Computed values

With PET-OMAD-S (machine-learned potential), we obtain for NbMoN2 (P-3m1) (P-3m1 order with 62% unlike pairs) a relative energy taking the P-3m1 atomic ordering with 25% unlike-species pairs as zero of -20.37 meV atom⁻¹.